First-principles data

OsPS (P21/c) was studied in r²SCAN, where its distance between the nearest phosphorus and sulfur atoms equals 2.27 Å and its distance between the nearest osmium and sulfur atoms equals 2.32 Å. AgScSnS4 (Imma) was studied in r²SCAN, where its distance between the nearest silver and sulfur atoms equals 2.48 Å, its distance between the nearest tin and sulfur atoms equals 2.56 Å and its distance between the nearest scandium and sulfur atoms equals 2.58 Å. Within r2SCAN+rVV10, Ag2GeSe2S (Cmc21) is found to have a distance between the nearest germanium and sulfur atoms of 2.29 Å, a distance between the nearest germanium and selenium atoms of 2.31 Å and a distance between the nearest silver and sulfur atoms of 2.53 Å. SrAg2F8 (I422) was studied in r²SCAN, where its distance between the nearest silver and fluorine atoms equals 1.92 Å and its distance between the nearest strontium and fluorine atoms equals 2.51 Å. MgMnTi2O6 (R3) was studied in r2SCAN+U, where its distance between the nearest titanium and oxygen atoms equals 1.88 Å, its distance between the nearest magnesium and oxygen atoms equals 2.06 Å and its distance between the nearest manganese and oxygen atoms equals 2.10 Å. Li2SrSnS4 (I-42m) was studied in r²SCAN, where its distance between the nearest tin and sulfur atoms equals 2.39 Å, its distance between the nearest lithium and sulfur atoms equals 2.48 Å and its distance between the nearest strontium and sulfur atoms equals 3.09 Å. Within r2SCAN+rVV10, K2CuBr3 (Pnma) is found to have a distance between the nearest copper and bromine atoms of 2.44 Å and a distance between the nearest potassium and bromine atoms of 3.24 Å. Within r²SCAN, SrCa2S3 (P-3m1) is found to have a distance between the nearest calcium and sulfur atoms of 2.87 Å and a distance between the nearest strontium and sulfur atoms of 2.98 Å. PbFCl-type calcium fluorochloride was studied in r²SCAN, where its distance between the nearest calcium and fluorine atoms equals 2.35 Å and its distance between the nearest calcium and chlorine atoms equals 2.95 Å. KCuNpS3 (Cmcm) was studied in r²SCAN, where its distance between the nearest copper and sulfur atoms equals 2.29 Å, its distance between the nearest neptunium and sulfur atoms equals 2.71 Å and its distance between the nearest potassium and sulfur atoms equals 3.22 Å. melilite-type Ho2Be2SiO7 was studied in r²SCAN, where its distance between the nearest beryllium and oxygen atoms equals 1.56 Å, its distance between the nearest silicon and oxygen atoms equals 1.63 Å and its distance between the nearest holmium and oxygen atoms equals 2.24 Å. Within r2SCAN+rVV10, GaPSe2S2 (P1) is found to have a distance between the nearest phosphorus and sulfur atoms of 2.05 Å, a distance between the nearest phosphorus and selenium atoms of 2.21 Å and a distance between the nearest gallium and sulfur atoms of 2.30 Å.